NaSr$_4$B$_3$N$_6$ (Im$\bar{3}$m) was studied in PBE, where its net moment equals 0.0 μB per atom.